Computed values

AsCuLaMgP [Cm, no. 8]
functional: WC
remark: doubtful: it includes the strain energy of another functional's geometry
energy relative to the composition-weighted average of MgLaCuP2 and MgLaCuAs2 in their P3m1 forms: 5.239 meV/atom

Mg3La3Cu3As5P [P31m]
functional: PBE0
remark: doubtful: it includes the strain energy of another functional's geometry
energy relative to the composition-weighted average of MgLaCuP2 and MgLaCuAs2 in their P3m1 forms: 4.219 meV/atom